With optB88-vdW, we obtain for YLuInSc3Pd6 (Imm2) (remark: doubtful: it includes the strain energy of another functional's geometry) a formation energy of -0.90 eV/atom.

With PBEsol, we obtain for In8Se3S (Cm) a bulk modulus K of 40 GPa.

As measured, ZnTe (zincblende, F-43m) has an electron affinity of 3.53 eV. Calculations on a sheet of ZnTe (R-3m) (2 layers) with PBEsol+D3(BJ) yield an EA of 4.29 eV.

Calculations on an isolated sheet of V2SnPt2Se10 (Cm) (1 ML) with rVV10 yield a formation energy of -0.32 eV/atom.

With r²SCAN, we obtain for a (001) slab of χ-Fe5C2 (slab thickness = 9.7 Å) a DOS near EF (about ±0.2 eV) of 0.484 states/eV per atom, a spin polarization near EF of -33.34 % and a largest single-site spin moment (m_max) of 2.926 μB.

Calculations on a (110) slab of TiMnPtAl (F-43m) (slab thickness = 8.5 Å) with LDA yield a largest single-site spin moment (m_max) of 3.886 μB.

With HISS, we obtain for a (101) slab of cristobalite-type GeO2 (P41212) (slab thickness = 4.1 Å) an EA of 3.77 eV.

With r2SCAN+rVV10, we obtain for La2Ru2Al (Immm) a DOS near EF (about ±0.4 eV) of 0.636 states/eV per atom.